compound  space group  system  method  remark  result
amorphous In-Ga oxide (In:Ga = 3:1)  -  O atom (neighbours In at 2.09 Å (which has 6 O), In at 2.09 Å (6 O), In at 2.19 Å (6 O); 2.58 Å from the defect) at interstitial H (charge -1; as H on metal; nearest metals Ga at 1.5 Å, In at 2.3 Å, In at 2.5 Å, In at 3.3 Å and Ga at 3.4 Å)  HSE06 ΔSCF on r²SCAN geometries  not checked against measurements; a learned potential made the glass; usually not the lowest form at this charge; includes a lasting rearrangement of the glass; without the cell's charged background, about 0.2 eV higher per unit of positive charge  O 1s chemical shift in binding energy, referenced to the average of all O sites in the defect-free film -1.00 eV
the third transition state in the aqueous cleavage of the Si-N bond of Si(NH2)3-N(SiH3)2 (a cluster model of silicon nitride) by acetic acid  -  3 further explicit waters, etchant at 1 mol/L, associative path; at this point: Si-O forms  B3LYP-D4/C-PCM  -  length of the Si–N bond to the leaving group 1.780 Å; abs(ν_imag) 89 cm⁻¹; r(Si–O, forming) 2.491 Å; entering group–reaction centre–leaving group angle 173 deg
AlI/Cu(111)  -  -  r²SCAN+rVV10//rev-vdW-DF2  the same calculation in rev-vdW-DF2 missed its lab check on binding energies  harmonic free energy of adsorption at 10 Pa and 200 °C -1.50 eV; harmonic free energy of adsorption at 10 Pa and 300 °C -1.26 eV; harmonic free energy of adsorption at 10 Pa and 400 °C -1.02 eV
AlN (aluminium nitride)  -  magnesium incorporated on the aluminum sublattice complexed with oxygen incorporated on the nitrogen sublattice, global-minimum configuration found for each charge state  DD-r²SCAN  not checked against measurements  relaxation volume in charge state 0 2.9 Å3; slope of the defect formation energy versus biaxial strain in the (001) plane (tensile positive) for charge state 0 -83 meV/%; lowest slope of formation energy vs. tensile strain among defect orientations, uniaxial stress along [100], charge 0 -32 meV/%; rate of change of the formation energy with uniaxial-stress tensile strain along [100], q = 0, highest value over orientations -24 meV/%
the gas-phase ion-pair formation e⁻ + RhCp(CO)(SMe2) → Rh(CO)(SMe2)⁺ + Cp⁻ + e⁻  -  -  PBE0-D3(BJ)//ωB97X-D3(BJ)  not checked against measurements; a ground state's spin is unsure  0 K thermochemical threshold energy 8.28 eV
amorphous oxide with a metal composition of In:Ga:Zn = 2:2:1  -  11 O atoms (those within 4 Å of the defect) at interstitial H (charge -1; as H on metal; nearest metals In at 1.9 Å, In at 1.9 Å, Zn at 3.0 Å, Ga at 3.3 Å and In at 3.4 Å)  DFT-r2SCAN  not checked against measurements; a learned potential made the glass; usually not the lowest form at this charge; without the cell's charged background, about 0.2 eV higher per unit of positive charge  mean initial-state chemical shift in O 1s binding energy with respect to the same sites in the defect-free host -0.12 eV
diamond cubic Si  Fd-3m  Au on Si's site next to Sb on Si's site, net spin 2 μB at charge 0 and 1 μB at charge -1  HISS  the spin is unsure; such barriers missed their lab check, and real ones can be far lower  E_b (Marcus), electron capture, q = 0 0.12 eV; hole capture barrier from Marcus theory (initial charge state -1) 0.89 eV
amorphous HfO2 surface bearing 6.7 OH groups per nm²  -  reaction O-H* + Hf(NMe2)4 → O-Hf(NMe2)3* + HNMe2 (Hf(NMe2)4 = tetrakis(dimethylamido)hafnium) at a full inhibitor layer of pyrrole (bound by pyrrole + OH* → C4H4N* + H2O; 3.3 per nm²), at a gas pressure of 10 Pa, in a 1.19 nm² simulation cell  transition-state theory on ωB97M-V//r²SCAN+rVV10  not checked against measurements; an unconfirmed saddle; one patch of a glass that a learned potential made; with estimated vibrations  Arrhenius activation energy at 250 °C, relative to the adsorbed state 0.74 eV; log k (base 10, k in s⁻¹) for the surface reaction from the adsorbed state at 250 °C 0.6; log10(k_−1/s⁻¹) for the reverse step at 250 °C 10.0; log10 of the reactive uptake coefficient at 250 °C -8.7
amorphous Al2O3  -  one Ar atom, at one cell's bottleneck, in a ring of 5 Al and 5 O atoms, centred 1.87 Å from the nearest atom of the undisturbed glass, closest contact Ar to O 2.41 Å, at the transition state  r²SCAN+rVV10  a learned potential made the glass; bonds of the glass change  QTAIM charge of Ar -0.09 e; max. glass-atom displacement 0.86 Å; E_strain (glass) 2.19 eV; strain energy still stored in the matrix after removal of the gas species 0.27 eV
Ca2Ag7  Cmcm  r2SCAN structure, axes b < a < c  DFT-PBEsol  -  ρλ along the a axis at constant λ 18.2 ×10⁻¹⁶ Ω m²; ρ₀λ product along b (constant mean free path approximation) 18.5 ×10⁻¹⁶ Ω m²; ρ₀λ product along c (constant mean free path approximation) 14.4 ×10⁻¹⁶ Ω m²; resistivity × mean free path (constant MFP, based on direction-averaged conductivity) 16.8 ×10⁻¹⁶ Ω m²
cubic indium sesquioxide  -  silicon incorporated on the indium sublattice complexed with the hydrogen interstitial, charge state +2, at the In site coordinated by 6 O at 2.13–2.23 Å  DFT-r2SCAN  such values missed their lab check  O 1s initial-state CLS (binding-energy scale, perfect-crystal reference) of one atom at a distance of 1.0 Å from the defect centre 1.71 eV; O 1s initial-state CLS (binding-energy scale, perfect-crystal reference) of one atom at a distance of 2.0 Å from the defect centre 0.90 eV; O 1s binding energy shift from the defect-free crystal in the initial-state approximation, for one atom 2.2 Å from the defect centre (lower value of 2 site types at this distance) 0.91 eV; initial-state ΔE_B(O 1s) w.r.t. perfect crystal (one atom at r = 2.2 Å from defect center, higher-valued of 2 site types at this r) 1.10 eV; O 1s initial-state CLS (binding-energy scale, perfect-crystal reference) of one atom at a distance of 3.3 Å from the defect centre 0.59 eV; O 1s initial-state CLS (binding-energy scale, perfect-crystal reference) of one atom at a distance of 3.5 Å from the defect centre 0.92 eV
bare a-InGaZnO4  -  surface Ga atom (bonded to 4 O, and to Cl of the adsorbate; 2.1 Å below the adsorbate-free surface's top heavy atom) beside intact adsorbed HfCl4, θ = 0.86 nm⁻²  r²SCAN ΔSCF on r²SCAN+rVV10 geometries  its lab check passed, but had no case like this; one small patch, and a learned potential made the glass  XPS chemical shift of Ga 2p3/2 from the substrate component 0.58 eV; Ga 2p3/2 CLS in the initial-state approximation, relative to the substrate peak 0.41 eV; final-state term of ΔE_B(Ga 2p3/2) relative to the substrate peak 0.17 eV
fourth transition state in the aqueous cleavage of the Si-N bond of Si(OH)3-NHSiH3 (a cluster model of silicon nitride) by HO2⁻ (keeping its O-O bond)  -  3 further explicit waters, etchant at 1 mol/L, associative path; at this point: Si-N breaks  B3LYP-D4/C-PCM  -  length of the Si–N bond to the leaving group 2.392 Å; abs(ν_imag) 177 cm⁻¹
second transition state in the aqueous oxidation of the Ge-Si bond of Ge(SiH3)2(OH)-SiH3 (a cluster model of SiGe) by peracetic acid  -  3 further explicit waters, etchant at 1 mol/L, multistep oxidation; at this point: Ge-O forms, Ge-Si breaks and O-O breaks  B3LYP-D4/C-PCM  -  length of the Ge–Si bond to the leaving group 2.487 Å; abs(ν_imag) 418 cm⁻¹; r(Ge–O, forming) 2.696 Å; entering group–reaction centre–leaving group angle 40 deg
hydrogenated amorphous silicon nitride (SiN:H) with 20% H (modelled as Si44N62H26)  -  reaction Si-N + H2O → Si-OH + H-N of one molecule with one Si-N bond, at one 1.8 Å bond picked as typical, with the attacked Si bonded to 4 N, and the leaving N to 3 Si at angles of 113° and 140° to the bond  r²SCAN+rVV10  not checked against measurements; the glass is a bond-switching model; includes a lasting rearrangement of the glass  insertion energy of the intact molecule from the gas phase to a site beside the bond in the empty glass -0.32 eV
amorphous SiO2 surface bearing 4.1 OH groups per nm²  -  (cyclopentadienyl)tris(dimethylamido)hafnium adsorbed on a full inhibitor layer of acetic acid (bound by AcOH + OH* → C2H3O2* + H2O; 3.4 per nm²), at a gas pressure of 10 Pa, in a 1.45 nm² simulation cell  transition-state theory on optB88-vdW//r²SCAN+rVV10  not checked against measurements; one patch of a glass that a learned potential made; the slab has a lower form; with estimated vibrations  log10 of the equilibrium site occupancy (fraction of sites) by the intact molecule at 250 °C, neglecting reactions -6.3
the reaction Ta(HF)(NH)F* → Ta(NH)F* + HF* on N-terminated ε-TaN(10-11)  -  -  harmonic transition-state theory on optB88-vdW//rev-vdW-DF2  the same calculation in rev-vdW-DF2 missed its lab check on barriers; freeing the products takes more than this barrier; a reactant or product has no intact minimum  log10 of the forward rate coefficient in s⁻¹ at 200 °C 8.6; log10 of the forward rate coefficient in s⁻¹ at 300 °C 9.5; log10 of the forward rate coefficient in s⁻¹ at 400 °C 10.1
monoclinic (P21/c) HfO2 with Ca on 3.12% of the cation sites and compensating vacancies on 1.56% of the O sites  -  clamped to the polar phase's (001) plane at +1% biaxial strain, in its own lowest orientation, one quasi-random Hf31CaO63 cell  r²SCAN+rVV10  not checked against measurements  tr(ε^S)/3 (static, relative) 17.7; static permittivity normal to the film at fixed strain, with its long axis along the film's normal and its twofold axis in the film's plane 14.9; average high-frequency dielectric constant ε_∞ 4.54; lowest principal low-frequency permittivity at constant strain, electronic plus ionic 14.6; middle principal static relative permittivity at fixed strain 19.1; largest principal static dielectric constant at fixed strain 19.4
amorphous SiO2 on amorphous InGaZnO4 (model 2)  -  O atom (bonded to 2 Si at 1.62 to 1.64 Å with an angle of 136°; 2.9 Å from the defect's centre; 6.3 Å into the amorphous SiO2 from the interface) at an O vacancy with added NH (charge 0; 6.3 Å into the amorphous SiO2 from the interface) in a stack  PBEsol ΔSCF on HSE06 geometries  atoms' shifts narrowly missed their lab check; one small model of the interface  O 1s core-level shift (CLS) referenced to the same atom in the defect-free cell -0.20 eV; initial-state contribution to the O 1s core-level shift relative to the same atom without the defect -0.13 eV; final-state contribution to the O 1s core-level shift relative to the same atom without the defect -0.07 eV
Pca2₁ ZrO2 with 9.38% Mg on cation sites, compensated by vacancies on 4.69% of O sites  -  fully relaxed, one Zr29Mg3O61 SQS, lowest unconstrained polarization switching pathway found for 32 f.u.  DFT-PBEsol  not checked against measurements; a more distorted form of the stress-free polar phase is lower; its saddle is one of uniform reversal  ferroelectric switching energy barrier 13.7 meV per formula unit
bare (110)-oriented molybdenum surface  -  C atom (in C2H6In; bonded to 3 H and In, and to Mo of the surface) of the adsorbed product of the step InMe3 → InMe2* + Me*, θ = 0.89 nm⁻²  r²SCAN on r²SCAN+rVV10 geometries  the product may have lower forms  ground-state Bader charge of C -0.49 e; Bader charge on C in the core-hole state, including the charge of the hole -1.26 e; Bader electron gain ΔN of the adsorbate in response to core ionization (overestimates the transferred charge) 0.68
the gas-phase reaction RuCpEt(CO)2 + SiH4 → RuCpH(CO)2 + SiH3Et  -  -  CCSD(T)//PBE0-D3(BJ)  not checked against measurements  ΔH(298 K) of reaction -55.7 kJ mol⁻¹
formation of MoF6* and NH3* from Mo(NH3)F6* on the Mo/N-terminated (001) facet of β-phase Mo2N  -  -  rev-vdW-DF2  -  Mo-N separation at the saddle point for the dissociating bond 3.40 Å; magnitude of the TS imaginary frequency with the slab atoms held fixed 76 cm⁻¹; q_Bader(ads) at the TS -1.58 e; change in forward activation energy on including zero-point energy -0.09 eV
Al3Sc (scandium trialuminide)  Pm-3m  Sc_Al at the (111) APB, R = 1/2[1-10]  PBEsol on rescaled r²SCAN geometries (VASP)  not checked against measurements  segregation energy at the site closest to the fault plane (negative = bound) -0.242 eV; minimum segregation energy among sites near the fault, negative if attractive -1.279 eV